Simulation summary

Pt2AuGa (P4/mmm, tetragonal)
functional: r2SCAN
remark: metallic, and in good metals electrons carry most of the heat
bulk/shear modulus ratio: 4.18
compressional wave velocity: 3.86 km/s
sound velocity v_T (shear mode): 1.64 km/s
average sound velocity: 1.86 km/s
Debye temperature: 222 K
minimum lattice thermal conductivity κ_min: 0.64 W/m-K

YRuRhSi2 (I-4m2, tetragonal)
functional: r2SCAN
remark: metallic, and in good metals electrons carry most of the heat
bulk/shear modulus ratio: 1.64
compressional wave velocity: 6.49 km/s
sound velocity v_T (shear mode): 3.76 km/s
average sound velocity: 4.18 km/s
Debye temperature: 489 K
minimum lattice thermal conductivity κ_min: 1.2 W/m-K